r2SCAN+rVV10 predicts that monoclinic AcS<sub>2</sub>H in P2<sub>1</sub>/c has an Ac 6d orbital occupancy per atom of 1.7, an Ac 5f orbital occupancy per atom of 0.4, a DOS-weighted average of E − E<sub>VBM</sub> over occupied Ac 5f states of -1.84 eV, a H 1s orbital occupancy per atom of 0.6, a DOS-weighted average of E − E<sub>VBM</sub> over occupied H 1s states of -4.64 eV and a S 3p orbital occupancy per atom of 4.6.
r2SCAN meta-GGA predicts that rhombohedral Al<sub>7</sub>Cu<sub>2</sub>Y<sub>2</sub>Eu in R-3m has a Eu 5d orbital occupancy per atom of 2.0, an occupied Eu 5d band centre relative to E<sub>F</sub> of -2.67 eV, a Eu 4f orbital occupancy per atom of 6.8, an occupied Eu 4f band centre relative to E<sub>F</sub> of -0.34 eV, an Y 4d orbital occupancy per atom of 2.2 and an occupied Y 4d band centre relative to E<sub>F</sub> of -1.82 eV.